{"formula": "Fe5Pt2Pd2Ni", "sg": "P4mm", "xc": "GGA-PBEsol", "aggregate shear-wave velocity VS [km s⁻¹]": 2.875, "Debye temperature from elastic constants [K]": 408.1}
{"formula": "Zr₅Pb₃Sb", "sg": "P6₃/mcm, No. 193", "xc": "rev-vdW-DF2", "electronic density of states near the Fermi level (within about 0.4 eV) [states/eV per atom]": 0.520}
{"formula": "TaNb2AlB8", "sg": "P6/mmm", "case": "V substituting for Ta, 1 in 4", "xc": "DFT-LDA", "remark": "doubtful: it includes the strain energy of another functional's geometry", "substitutional energy [eV]": -0.08}
{"formula": "InAlP₂", "sg": "I4̄2d, No. 122", "xc": "HSE06 hybrid DFT", "length of lattice vector a [Å]": 5.683, "cell length c [Å]": 11.31, "calculated density [g/cm3]": 3.704, "average nearest-neighbour interatomic distance [Å]": 2.416, "minimum distance between any two atoms [Å]": 2.372}
{"formula": "HfAu₅", "sg": "C2/m, No. 12", "xc": "HSEsol", "electronic density of states near the Fermi level (within about 0.4 eV) [states/eV per atom]": 0.346}
{"formula": "BaCuZn2", "sg": "R-3m", "case": "(11-20) surface, 8.5 Å film", "xc": "r2SCAN+SOC", "E_vac − EF [eV]": 2.78}
{"formula": "Mo₂CSi", "sg": "P6̄m2, No. 187", "case": "(112̄0) face, 7.4 Å film", "xc": "HISS", "E_vac − EF [eV]": 4.29}
{"formula": "BaAu₂SnS₄", "sg": "I222, No. 23", "case": "(010) face, 11.5 Å film", "xc": "HSE06 hybrid DFT", "VBM depth below vacuum [eV]": 6.55}
{"formula": "Hf3Zr2CN4", "sg": "C2/m", "case": "neutral N interstitial, 30-atom cell", "xc": "GGA-PBEsol", "electronic density of states near the Fermi level (within about 0.4 eV) [states/eV per atom]": 0.293}
{"formula": "Ba4PtPdBr2", "sg": "P2/m", "case": "neutral Br interstitial, 32-atom cell", "xc": "vdW-DF-cx", "electronic density of states near the Fermi level (within about 0.4 eV) [states/eV per atom]": 0.490}
{"formula": "BaCu₂Si", "sg": "P6₃/mmc, No. 194", "case": "(101̄0) face, 7.2 Å film", "xc": "HSE06 hybrid DFT", "remark": "doubtful: it includes the strain energy of another functional's geometry", "specific surface energy [J/m²]": 0.91}
{"formula": "V₆Mo", "sg": "C2/m, No. 12", "xc": "GGA-PBEsol", "volume [Å³/atom]": 13.3}
{"formula": "Hg₂Zn₃Se₄Te", "sg": "Imm2, No. 44", "case": "(010) face, 4.2 Å film", "xc": "r2SCAN meta-GGA", "EA [eV]": 3.78}
{"formula": "Pt6Zn2Pb3Sb", "sg": "Pm", "xc": "GGA-PBEsol", "calculated bandgap [eV]": 0.00}
{"formula": "NbMoS₂Se₂", "sg": "C2/m, No. 12", "case": "free-standing 2D crystal, 2 layers", "xc": "rVV10", "cleavage energy Ecl [J/m²]": 0.49}
{"formula": "eta-TiNi₃", "sg": "P6₃/mmc, No. 194", "case": "(0001) face, 18.5 Å film", "xc": "r2SCAN meta-GGA", "electronic density of states near the Fermi level (within about 0.2 eV) [states/eV per atom]": 0.426}
{"formula": "Ti₄FeNi", "sg": "Cmmm, No. 65", "case": "(100) face, 8.4 Å film", "xc": "r2SCAN meta-GGA", "average nearest-neighbour interatomic distance [Å]": 2.452, "z_max − z_min of the slab's atomic positions [Å]": 6.363, "minimum distance between any two atoms [Å]": 2.401}
{"formula": "Sc3As2S", "sg": "Immm", "case": "(010) surface, 5.3 Å film", "xc": "HSE03", "remark": "doubtful: it includes the strain energy of another functional's geometry", "specific surface energy [J/m²]": 0.67}
{"formula": "BeHg₄Se₅", "sg": "I4̄, No. 82", "xc": "GGA-PBEsol", "G_Hill [GPa]": 18.64, "Hill Young's modulus EH [GPa]": 50.31, "elastic modulus C11 [GPa]": 74.77, "elastic modulus C12 [GPa]": 42.26, "elastic modulus C13 [GPa]": 48.66}
{"formula": "kesterite Cu2ZnGeS4", "sg": "I-4", "case": "Ti substituting for Zn, 1 in 4", "xc": "GGA-PBEsol", "remark": "doubtful: the moment doesn't fit the electron count, so bands are partly filled on this k-mesh", "calculated largest gap near EF [eV]": 0.405, "calculated highest occupied to lowest unoccupied eigenvalue gap [eV]": 0.000, "measured": "undoped Cu2ZnGeS4 (kesterite, I-4): band gap = 1.85 eV (direct)"}
{"formula": "Mn₂Co₃Si", "sg": "Cmmm, No. 65", "xc": "PBEsol+DMFT", "largest persistent d-electron local moment in the paramagnet [μB]": 3.415, "largest unscreened (instantaneous) d-shell local moment [μB]": 3.600}
{"formula": "MgCdTe₂", "sg": "Pmc2₁, No. 26", "case": "(110) face, 11.9 Å film", "xc": "BLYP+D3(BJ)", "EA [eV]": 3.34}
{"formula": "CaFe2Si2", "sg": "I4/mmm", "case": "neutral Si vacancy, 25-atom cell", "xc": "r2SCAN+rVV10", "electronic density of states near the Fermi level (within about 0.4 eV) [states/eV per atom]": 0.527, "spin polarization near EF [%]": 0.80, "total spin moment per cell [μB]": 22.46, "largest single-site spin moment (m_max) [μB]": 2.620}
{"formula": "Ru₂CoCuAl₂", "sg": "P4/mmm, No. 123", "xc": "SevenNet-0 (machine-learned potential)", "lowest ω_opt(Γ) (< 0 if imaginary) [cm⁻¹]": 104.8}